First-principles data

| Compound | Space group | Case | Functional | Remark | Specific surface energy [J/m^2] |
|---|---|---|---|---|---|
| GaAlAsSb | R3m | (11-20) surface, 12.6 Å film | rSCAN | doubtful: it includes the strain energy of another functional's geometry | 0.57 |
| Cs2SnI6 | Fm-3m | (111) surface, 7.0 Å film | revPBE+D3(BJ) | - | 0.19 |
| CuPt-ordered Ga2PAs | R3m | (11-20) surface, 4.0 Å film | PET-OMat-S+D3(BJ) (machine-learned potential) | - | 0.74 |
| Sc5InN6 (1 0 0) surface | C2/m | film 9.5 angstroms in thickness | DFT-PBEsol | - | 2.78 |
| MnCrGe2 (1 1 0) surface | Fm-3m | film 8.2 angstroms in thickness | MACE-MPA-0 (machine-learned potential) | - | 0.56 |
| Ta2NbC3 (10-10) surface | P-3m1 | film 5.4 angstroms in thickness | PET-OMat-S (machine-learned potential) | - | 3.05 |
| MnFeCo2 (0 1 0) surface | Imm2 | film 6.0 angstroms in thickness | DFT-PBEsol | - | 2.68 |
| TiAu2 (1 1 0) surface | I4/mmm | film 7.2 angstroms in thickness | MACE-MPA-0 (machine-learned potential) | - | 1.07 |